At the DFT-HSE06 level, Br2Cl2GeNa2 (space group Cmmm) shows a mean bond length at the Cl site for 4-fold coordination of 2.811 angstrom.